| compound | symmetry | system | functional | remark | result |
|---|---|---|---|---|---|
| ordered MgSe0.5Te0.5 | R3m, #160 | S incorporated on the Se sublattice, 1 in 16 | r²SCAN+rVV10 | doubtful: it includes the strain energy of another functional's geometry | substitutional energy -0.34 eV |
| In2Si2Te5S | - | free-standing 2D crystal | HSEsol | doubtful | electron affinity χ 4.42 eV |
| Co3Si | P63/mmc | - | LDA | - | DOS near E_F (about ±0.4 eV) 1.392 states/eV per atom |
| ZrPtPd4 | F-43m, #216 | - | SevenNet-l3i5 (machine-learned potential) | - | volume 16.8 Å^3/atom |
| Rh2CuAl | Fm-3m, #225 | (110) surface plane, 4.2 Å film | rev-vdW-DF2 | - | theoretical band-gap energy 0.00 eV |
| MgY2Au | - | (110)-oriented film, about 8 Å thick, with Cu for the outermost Au | r²SCAN | doubtful | DOS near E_F (about ±0.2 eV) 0.941 states/eV per atom |
| SrLaTeSe | R3m, #160 | (11-20) surface plane, 6.6 Å film | r²SCAN | - | DOS near E_F (about ±0.2 eV) 0.472 states/eV per atom |
| monoclinic gadolinium niobate | - | (110) surface plane, 14.4 Å film | GGA-PBEsol | - | average nearest-neighbor distance ⟨d_NN⟩ 1.952 Å; vertical distance between the film's topmost and bottommost nuclei 13.38 Å; min. internuclear distance 1.828 Å |
| NbW6Mo | Cmmm, #65 | Ta incorporated on the Nb sublattice, 1 in 4 | GGA-PBEsol | - | DOS near E_F (about ±0.4 eV) 0.428 states/eV per atom |
| Sr6MgAg | I4/mmm | - | GGA-PBEsol | without LO-TO splitting | ω_max(Γ) 176 cm^-1 |
| La2Pt4Al3Si | P-4m2, #115 | neutral La vacancy, 30-atom cell, from the pure elements | HSE | doubtful: it includes the strain energy of another functional's geometry | ΔE_f 4.61 eV |
| HfTaSe2Te2 | C2/m, #12 | free-standing 2D crystal, 1 layer | MS-B86bl | - | theoretical band-gap energy 0.00 eV |
| Au4Cu | I4/mmm, #139 | Pd incorporated on the Au sublattice (next to 8 Au and 4 Cu), 1 in 20 | vdW-DF3-opt1 | doubtful: the k-mesh, or the interpolation on it, may be too coarse | DOS near E_F (about ±0.4 eV) 0.271 states/eV per atom |
| In2Ga2Te3S3 | Cm, #8 | - | HSE06+D3(BJ) | doubtful | imaginary part of the refractive index at 193 nm 2.322 |
| Ca3LaTi4O12 | Pm, #6 | Hf incorporated on the Ti sublattice (site 2 of 2), 1 in 8 | WC | doubtful: it includes the strain energy of another functional's geometry | substitutional energy -0.53 eV |
| ThNAt | P4/nmm, #129 | - | HSE06+D3(BJ) | - | theoretical band-gap energy 3.55 eV |
| AgCuAl | I4mm, #107 | - | EAM (force field) | doubtful: it relaxed to a cell whose proportions differ from the given one's by over 8%; without LO-TO splitting | ω_max(Γ) 249 cm^-1 |
| AgCN4H4 | P-1, #2 | neutral H vacancy (site 4 of 4), 40-atom cell | r²SCAN+D3(BJ) | - | net spin magnetization integrated over the cell 1 Bohr magnetons |
| BaScAgS2Se | Cmcm, #63 | (110) surface plane, 7.7 Å film | r²SCAN+rVV10 | - | theoretical band-gap energy 2.11 eV |
| Mn2CoZn | F-43m | - | MACE-MPA-0 (machine-learned potential) | - | B_0 134 GPa |
| La2Pd2Sn | - | (100) film, about 12 Å thick (on the ordered crystal's own axes) | v2-sregTM | - | work function 2.71 eV |
| AuCu4Sn3 | Pmm2, #25 | - | AM05 | - | DOS near E_F (about ±0.4 eV) 0.409 states/eV per atom |
| MgCo4Ga3 | R-3m, #166 | (11-20) surface plane, 10.1 Å film | GGA-PBEsol | - | γ_surf 1.94 J m-2 |
| Ca3CdZn2N2As2 | Pm, #6 | - | HSE | - | theoretical band-gap energy 0.80 eV |
| ordered CaSe0.8Te0.2 | I4/m, #87 | (001) surface plane, 11.9 Å film | r²SCAN | - | γ_surf 0.40 J m-2 |
| InNiF6 | R-3, #148 | - | HSE | - | maximum site-projected spin moment 0.914 Bohr magnetons |
| FeGa5 | I4/mcm, #140 | Co incorporated on the Fe sublattice, 1 in 8 | GGA-PBEsol | doubtful | net spin magnetization integrated over the cell 3.478 Bohr magnetons |
| ZrMo2SiC4 | P3m1, #156 | (11-20) surface plane, 6.8 Å film | GGA-PBEsol | - | theoretical band-gap energy 0.00 eV |
| MgLa2Y | P4mm, #99 | Ta incorporated on the Y sublattice, 1 in 8 | r²SCAN+SOC | doubtful: the cells may differ in a second way, such as a distortion that only some of them made, so their differences needn't come from the stated change | DOS near E_F (about ±0.4 eV) 1.150 states/eV per atom |
| D019 YAl3 | P63/mmc | - | rev-vdW-DF2 | - | DOS near E_F (about ±0.4 eV) 0.330 states/eV per atom |
| Ga4N3As | Cm, #8 | - | GGA-PBEsol | - | DOS near E_F (about ±0.4 eV) 0.069 states/eV per atom |
| alpha-lithium magnesium nitride | F-43m, #216 | (110) surface plane, 8.8 Å film | GGA-PBEsol | - | ionisation energy 4.11 eV |